Computed values

formula & space group & case & method & remark & result \\
\hline
tetragonal Au$_3$Hf$_2$Pd & P4mm & point defect Ti$_{\mathrm{Hf}}$ (next to 9 Au and 1 Pd), 1 in 8 & HSE & - & average DOS within approximately ±0.4 eV of the Fermi level 0.224 states/eV per atom \\
Ti8O15 & P-1 & F substituting for O (site 14 of 15), 1 in 30 & HSE & doubtful: the cell isn't fully relaxed & average DOS within approximately ±0.4 eV of the Fermi level 0.006 states/eV per atom; total spin magnetic moment of the cell 5 Bohr magnetons; maximum local spin moment 0.705 Bohr magnetons \\
monoclinic Al$_3$AsInN$_3$ & Pm & point defect Se$_{\mathrm{As}}$, 1 in 4 & r²SCAN & - & average DOS within approximately ±0.4 eV of the Fermi level 0.099 states/eV per atom \\
tetragonal Ge$_2$Ru$_2$Zr & I4/mmm & - & r²SCAN & - & average DOS within approximately ±0.4 eV of the Fermi level 0.419 states/eV per atom; Hill-averaged shear modulus G$_H$ 63.33 GPa; Hill Young's modulus E$_H$ 170.2 GPa; single-crystal elastic constant C11 256.5 GPa; single-crystal elastic constant C12 151.2 GPa; single-crystal elastic constant C13 133.4 GPa \\
A15 Nb$_3$Sn & Pm$\bar{3}$n & point defect Au$_{\mathrm{Nb}}$, 1 in 24 & HSE & - & average DOS within approximately ±0.4 eV of the Fermi level 0.684 states/eV per atom \\
orthorhombic CrIr$_4$MnTi$_6$ & Amm2 & - & HSE & - & average DOS within approximately ±0.4 eV of the Fermi level 0.269 states/eV per atom \\
tetragonal Al$_7$La$_2$Mg & P$\bar{4}$m2 & point defect Ga$_{\mathrm{Al}}$ (site 1 of 5), 1 in 28 & HSE & - & average DOS within approximately ±0.4 eV of the Fermi level 0.394 states/eV per atom \\
Ta3NbV6Si6 & Amm2 & Pb substituting for V (14-fold site), 16.7% Pb & DFT-LDA & - & average DOS within approximately ±0.4 eV of the Fermi level 0.744 states/eV per atom \\